{"formula": "Mo3TeS2Se3", "sg": "Cm, monoclinic", "xc": "rVV10", "cell volume per atom [Å³ per atom]": 21.3}
{"formula": "CaCuAgSi2", "sg": "I-4m2", "xc": "PBEsol", "cell volume per atom [Å³ per atom]": 17.2}
{"formula": "BaRhInSn", "sg": "R3m", "xc": "PBEsol", "cell volume per atom [Å³ per atom]": 27.5}
{"formula": "Rh2CuSi", "sg": "Fm-3m", "xc": "TM", "cell volume per atom [Å³ per atom]": 12.4}